GaZnBa3 (Cmcm, No. 63) by r2SCAN+rVV10 -> volumetric mass density 4.70 g cm⁻³, formation energy with respect to competing phases 24 meV atom⁻¹, cohesive energy 2.54 eV per atom, DOS(EF) 0.61 per eV per atom
Rb2Se3 (Cmc21) by optB86b-vdW -> volumetric mass density 4.15 g cm⁻³, formation energy with respect to competing phases -42 meV atom⁻¹
chalcopyrite SnCdSb2 by PBEsol -> volumetric mass density 5.75 g cm⁻³, formation energy with respect to competing phases 27 meV atom⁻¹, DOS(EF) 0.00 per eV per atom
Y4Te7 (P-42m) by r2SCAN+rVV10 -> volumetric mass density 6.29 g cm⁻³, formation energy with respect to competing phases 38 meV atom⁻¹, cohesive energy 4.67 eV per atom, DOS(EF) 0.13 per eV per atom